Crystal & Symmetry & Case & Method & Remark & Result \\
\hline
low-density amorphous InGaZnO$_4$ (5.24 g/cm³) & - & In atom (bonded to 6 O; to 5 O without the defect; 2.53 Å from the defect) at interstitial H (charge -1; as a hydroxyl; nearest metals In at 2.4 Å, In at 2.5 Å, Zn at 2.6 Å, Zn at 2.8 Å and Ga at 3.1 Å) & LAK on r2SCAN geometries & such values missed their lab check, which had only other elements; a learned potential made the glass; metals trap two of the electrons, and in HSE06 such forms are almost never as stable as charge +1; includes a lasting rearrangement of the glass & C_Q(¹¹⁵In) -193 MHz \\
reaction Ir(cyclo[CCH2CH2CHCHCH2CH2CH])(Cp)* → Ir(Cp)* + cyclo[CCH2CH2CHCHCH2CH2CH]* on Ir(211) & - & - & optB88-vdW//rev-vdW-DF2 & this method puts whole depositions too far uphill & ΔE$_r$ (each adsorbed species calculated separately) -0.66 eV \\
reactant complex of the gas-phase abstraction MoH2Cp2 + Cl → MoHCp2 + HCl & - & S = 1/2 & r2SCAN-D4//ωB97X-D3(BJ) & not checked against measurements & 298 K enthalpy referenced to the isolated reactants -167.6 kJ mol⁻¹ \\
Cl-terminated Si(111) & - & reaction SiCl2(g) + Cl* → SiCl3* (insertion in a surface bond) at a surface Si atom, surface supercell of 1.15 nm² & RPBE//r2SCAN+rVV10 & not checked against measurements & adsorption energy prior to reaction, negative for binding 0.15 eV; product energy referenced to the separated reactants 0.35 eV \\
quartz (SiO$_2$) & P3$_2$21, #154 & $\mathrm{C_{Si}}$-$\mathrm{V_{O}}$ associate, charge +1, spin 1/2, about C1 symmetry, nucleus: O with 1 C at 1.28 Å and 1 Si at 1.71 Å, 3.62 Å from the atom with the most spin & HSE06 & this charge is never the stable one & isotropic hyperfine parameter a for ¹⁷O -5.72 MHz; ¹⁷O axial hyperfine parameter b with A∥ = a + 2b -1.14 MHz; ¹⁷O nuclear quadrupole coupling e²Qq/h -9.12 MHz; asymmetry parameter η 0.55; Voronoi spin population of the atom 0.015 electrons; net s-electron spin within the atom's projector augmented-wave sphere 0.001 electrons \\
CdTe & F-43m & Ag on Cd's site at the coherent twin boundary on (111), a rotation twin, charge -1 & r2SCAN & - & net atomic charge of Ag from Bader analysis, site nearest the fault plane 0.16 e; distance between silver and its closest atom, for Ag on the site nearest the fault plane 2.792 Å; Bader charge of Ag far from the fault 0.16 e; d$_{NN}$(Ag) far from the fault 2.79 Å \\
reaction Ru(cod)(CO)3(g) + 1/9 (CH3)3CNH2(g) → Ru(s) + 59/18 CH3CCH(g) + 3/2 CO2(g) + 1/9 HCN(g) & - & cod: 1,5-cyclooctadiene & optB88-vdW//rev-vdW-DF2 & this method missed its lab check, putting depositions too far uphill & E$_{elec}$(products) − E$_{elec}$(reactants) 4.96 eV; free energy change of the reaction at 200 °C, 1 bar of each gas 1.50 eV; free energy change of the reaction at 300 °C, 1 bar of each gas 0.85 eV; free energy change of the reaction at 400 °C, 1 bar of each gas 0.20 eV \\
(OH + H)/Ge(100)-(2×1) with one pair on every dimer and all pairs oriented alike along the row & - & band of the Ge-O stretch of OH bonded to Ge and Hf (one mode per cell) at the reacting site after the step O-H* + HfCl4 → O-HfCl3* + HCl, simulation cell of 1.3 nm² & PBEsol & not checked against measurements; the product may have lower forms & out-of-plane IR intensity per cell 9.8 km/mol \\